| formula | symmetry | method | remark | magnetic moment [μ_B/atom] |
|---|---|---|---|---|
| AgHgS | C2/m | DFT-r2SCAN | - | 0.00 |
| Sr3Al2As4 | #62 | HSEsol | - | 0.00 |
| MgFeTi4O10 | #38 | DFT-r2SCAN | - | 0.00 |
| Ti4GeSb2 | #140 | DFT-r2SCAN | the magnetic order is undecided | 0.00 |